Zn2Sn2AsBiSb2 [C2] by LDA => E_f -0.02 eV per atom
Y4ScInN6 [Pm] by LDA (remark: doubtful: it includes the strain energy of another functional's geometry) => E_f -1.80 eV per atom
SrCu2Ge2 [I4/mmm] by HSE06 => density of states within about 0.2 eV of the Fermi energy 0.270 states/eV per atom
Zn2Cu [P4/nmm], -1.2% equibiaxial strain in (001) by r2SCAN => V/N 13.0 A^3/atom
MnCr2Te4 [P-1] by PET-OMat-S (machine-learned potential) => E_f -0.22 eV per atom
β-MoGe2 [I4/mmm], [001] axis strained uniaxially by +1.6% by r2SCAN+D3(BJ) => density of states within about 0.2 eV of the Fermi energy 0.185 states/eV per atom, average vF 4.221 10⁵ m/s, strain energy per atom 4.106 meV/atom, uniaxial stress (+ tensile, − compressive) 5.334 GPa
Ca2LaTaO6 [C2/m] by r2SCAN+D3(BJ)-ATM => calculated energy band gap 3.95 eV
ZrPtSe2Te2 [P3m1] by HSE06+D3(BJ) => density of states within about 0.2 eV of the Fermi energy 0.162 states/eV per atom, polycrystalline shear modulus in the Voigt-Reuss-Hill approximation 38.65 GPa, Hill Young's modulus EH 93.77 GPa, C11 139.8 GPa, C12 37.14 GPa, C13 25.38 GPa
BaSrAgZn [R3m] by PBEsol => C33 20.14 GPa, C44 6.55 GPa, direction-averaged ωp 3.640 eV, in-plane Drude plasma frequency 3.845 eV, free-carrier plasma energy in the c direction 3.193 eV, (ρλ)_avg over directions 18.36 10⁻¹⁶ Ω m²
AgCr2BiCl8 [I422] by EV93 (remark: not the ground state) => largest local magnetic moment (spin contribution) 3.682 μ_B
Ca3AsBr3 [Pm-3m] by PET-OMat-S (machine-learned potential) => V/N 30.3 A^3/atom
ordered GeSe0.5Te0.5 [R3m], +2% equibiaxial strain in (0001) by PBEsol on HSE06 bands + SOC => isotropically averaged electron mobility μe at 300 K 206.0 cm² V⁻¹ s⁻¹, electron mobility at 300 K averaged over directions in the strained plane 182.8 cm² V⁻¹ s⁻¹, electron mobility perpendicular to the strained plane at 300 K 252.3 cm² V⁻¹ s⁻¹, μp at 300 K (isotropic average) 131.5 cm² V⁻¹ s⁻¹, 300 K average hole mobility in the plane of the applied strain 160.4 cm² V⁻¹ s⁻¹, p-type carrier mobility at 300 K, perpendicular to the plane of applied strain 73.83 cm² V⁻¹ s⁻¹